First-principles data

diamond cubic Si in Fd-3m, Au on Si's site next to interstitial Si / HSE / binding energy (positive if they attract) (Fermi level at the conduction band's bottom) 2.83 eV
hafnium zirconate in Pc, La–Y complex (La_Hf–Y_Zr), ordered alloy / PBE0 / binding energy (positive if they attract) (La_Hf(-1) + Y_Zr(-1) → La_Hf–Y_Zr(-2)) -0.09 eV
wurtzite gallium mononitride, Cd–Be complex (Cd_Ga–Be_i) / r²SCAN / binding energy (positive if they attract) (Cd_Ga(-1) + Be_i(+2) → Cd_Ga–Be_i(+1)) 1.36 eV
hexagonal lanthanum(III) oxide in P-3m1, N–Si complex (N_O–Si_La) / r²SCAN (remark: the host may rearrange around N_O(+2)) / binding energy (positive if they attract) (N_O(+2) + Si_La(+1) → N_O–Si_La(+3)) 0.65 eV
alpha-aluminium oxide, F–Zr complex (F_O–Zr_Al) / HSE / binding energy (positive if they attract) (F_O(+1) + Zr_Al(+1) → F_O–Zr_Al(+2)) -0.50 eV / binding energy (positive if they attract) (F_O(+1) + Zr_Al(0) → F_O–Zr_Al(+1)) 0.19 eV / binding energy (positive if they attract) (F_O(+1) + Zr_Al(-1) → F_O–Zr_Al(0)) 1.08 eV / binding energy (positive if they attract) (F_O(-1) + Zr_Al(0) → F_O–Zr_Al(-1)) 2.09 eV / binding energy (positive if they attract) (F_O(-1) + Zr_Al(-1) → F_O–Zr_Al(-2)) 2.38 eV
wurtzite AlN in P63mc, B on Al's site next to Be on Al's site / r²SCAN / binding energy (positive if they attract) (B_Al(0) + Be_Al(0) → B_Al–Be_Al(0)) 0.46 eV / binding energy (positive if they attract) (B_Al(0) + Be_Al(-1) → B_Al–Be_Al(-1)) 0.00 eV
cubic yttrium(III) oxide, F–Ge complex (F_O–Ge_Y) / r²SCAN / binding energy (positive if they attract) (F_O(+1) + Ge_Y(+1) → F_O–Ge_Y(+2)) 0.26 eV / binding energy (positive if they attract) (F_O(+1) + Ge_Y(-1) → F_O–Ge_Y(0)) 0.99 eV / binding energy (positive if they attract) (F_O(0) + Ge_Y(-1) → F_O–Ge_Y(-1)) 1.44 eV / binding energy (positive if they attract) (F_O(-1) + Ge_Y(-1) → F_O–Ge_Y(-2)) 1.51 eV
4H-carborundum, vacancy–vacancy complex (V_C–V_Si) / r²SCAN (remark: v_Si can rearrange into a lower defect) / binding energy (positive if they attract) (v_C(+2) + v_Si(-1) → v_C–v_Si(+1)) 3.15 eV / binding energy (positive if they attract) (v_C(+1) + v_Si(-1) → v_C–v_Si(0)) 3.73 eV / binding energy (positive if they attract) (v_C(0) + v_Si(-1) → v_C–v_Si(-1)) 3.57 eV / binding energy (positive if they attract) (v_C(0) + v_Si(-2) → v_C–v_Si(-2)) 3.62 eV / binding energy (positive if they attract) (v_C(0) + v_Si(-3) → v_C–v_Si(-3)) 3.31 eV